{"compound": "BaYCuTe₃", "space_group": "Cmcm", "method": "HSE06", "computed band gap [eV]": 1.2}
{"compound": "CaNi3Sb2", "space_group": "C2/m", "system": "(100) surface", "method": "the study of adsorption in HSE06 (starting from r2SCAN's structures)", "HSE06 adsorption energy of CH₃ [eV]": 0.70}
{"compound": "CaIrF₆", "space_group": "R-3", "method": "HSE06", "computed min. direct gap [eV]": 2.20}
{"compound": "Cu₂SnTe₃", "space_group": "Imm2", "method": "r2SCAN", "shear modulus [GPa]": 23, "modulus of elasticity in tension [GPa]": 60}